orthorhombic HZO (HfZrO4) [#65], at 4 GPa
functional: HSE06@PBE
computed smallest valence-to-conduction band gap at the same k-point: 5.731 eV